DFT results

| compound | symmetry | functional | calculated density [g/cc] | energy above the lowest-energy combination of other phases [meV per atom] | D(E<sub>F</sub>) [per eV per atom] |
|---|---|---|---|---|---|
| tetragonal BaOs<sub>2</sub>P<sub>2</sub> | I4/mmm | optB86b-vdW | 9.70 | -83 | 0.39 |